Computed values

r²SCAN gives AgP₄N₇ in Pmn2₁, no. 31 a me* along a of 1.0 m0, an electron mass parallel to the c-axis of 1.1 m0 and an electron m* (∥ b) of 2.3 m0.

r2SCAN+U predicts that NaMoF4 in P21/c has an electron mass parallel to the c-axis of 0.69 m0.

r2SCAN+rVV10 gives Cs4Au2BiSb in Amm2 an electron mass parallel to the c-axis of 0.44 m0, a me* along a of 0.86 m0 and an electron m* (∥ b) of 1.4 m0.

r²SCAN gives Ca₂Te₃O₈ in C2/c, no. 15 a me* at 4° from [101̄] of 0.57 m0, a me* at 9° from [101] of 2.3 m0 and an electron m* (∥ b) of 2.4 m0.

r2SCAN+rVV10 gives C₈H₆BrCl₃O in P1̄, no. 2 a me* at 27° from [111] of 2.4 m0, a me* at 29° from [11̄0] of 3.0 m0 and a me* at 26° from [101̄] of 4.5 m0.

r²SCAN predicts that NdTaO4 in P2/c has a me* at 4° from [101̄] of 1.1 m0, a me* at 6° from [101] of 1.9 m0 and an electron m* (∥ b) of 2.0 m0.

r2SCAN+rVV10 gives KNaLa₂Br₈ in P2/m, no. 10 an electron m* (∥ b) of 28 m0.

r²SCAN gives TlRuF5 in C2/c a me* along a of 9.1 m0 and a conduction-band effective mass normal to the (001) plane of 12 m0.

r²SCAN gives Y₆O₅F₈ in P1, no. 1 a me* at 20° from the (010) plane normal of 0.79 m0, a me* at 15° from [101̄] of 0.98 m0 and a me* at 15° from [111] of 1.1 m0.

r2SCAN+U predicts that Zn3MnF8 in Cm has an electron effective mass me* at 9° from the (001) normal of 0.51 m0 and an effective mass of electrons in the plane perpendicular to that direction of 0.52 m0.

r2SCAN+rVV10 predicts that Te2S3Cl in P-1 has a me* at 6° from [101] of 0.26 m0, a me* at 18° from the (010) plane normal of 0.79 m0 and a me* at 23° from [101̄] of 4.5 m0.

r2SCAN+rVV10 gives (NH4)(N3) in Pmna a me* along a of 1.1 m0, an electron mass parallel to the c-axis of 1.3 m0 and an electron m* (∥ b) of 2.0 m0.

r²SCAN predicts that Cm2CF2 in P-3m1 has an ab-plane effective electron mass of 0.59 m0 and an electron mass parallel to the c-axis of 0.97 m0.

r²SCAN predicts that Cu₃RhF₉ in Cc, no. 9 has a me* along a of 16 m0.

r2SCAN+rVV10 predicts that La3AlTe6 in Cmc21 has a me* along a of 0.30 m0, an electron m* (∥ b) of 1.4 m0 and an electron mass parallel to the c-axis of 2.5 m0.

r2SCAN+rVV10 predicts that HfNI in R-3m has an ab-plane effective electron mass of 0.63 m0 and an electron mass parallel to the c-axis of 14 m0.